## Rb2KTcO4 (space group I-4, tetragonal)
PBEsol results
me*: 1.55 m_0

## LaInZnTe3 (space group P21/m, monoclinic)
mBJ results
me*: 0.32 m_0

## CrGe2F6 (space group P-1), sheet, 1 layer
r2SCAN+rVV10 results
remark: doubtful
me*: 4.89 m_0

## Ba3Zr2PbO9 (space group P-3m1, trigonal)
mBEEF results
me*: 0.61 m_0

## Janus SnSSe (space group P3m1), sheet, 5 layers
LDA results
me*: 0.34 m_0

## Ba2SrV2O8 (space group R-3m, rhombohedral)
MS0 results
me*: 2.00 m_0

## Cs2KMoBrCl5 (space group I4mm, tetragonal)
r2SCAN results
remark: doubtful
me*: 1.97 m_0

## Na3Sr3As2Sb (space group P-62m, hexagonal)
HSE06 results
me*: 0.15 m_0

## MgZn2S2Te (space group Imm2)
PBEsol results
me*: 0.16 m_0

## MgZn3C4N8 (space group R-3m)
LDA results
me*: 0.65 m_0

## K3CrH6 (space group Fm-3m)
HSE06 results
me*: 0.61 m_0

## Ca2MgS3 (space group Immm)
PBEsol results
remark: doubtful
me*: 0.42 m_0

## BeZnCd2SeTe3 (space group Cm)
SG4 results
me*: 0.12 m_0

## Ba2SiTe4 (space group Ama2, orthorhombic)
TASK results
me*: 0.44 m_0

## CdZn2S2Te (space group P3m1, trigonal)
r2SCAN+D3(BJ) results
me*: 0.16 m_0

## Cs2I3BrF2 (space group I4mm, tetragonal)
HSE06 results
me*: 0.43 m_0